First-principles data

According to hybrid DFT (HSE06), a near-interface arsenic vacancy in the Al<sub>2</sub>O<sub>3</sub>/In-terminated InAs(001) stack (interface 1, upper (001) surface of InAs, cation-terminated, adjoining Al<sub>2</sub>O<sub>3</sub>: site 5.1 Å within InAs, bonded to 4 In) (remark: one site in one model; shallow levels aren't counted) has a sole stable charge state within the InAs band gap of 1 e.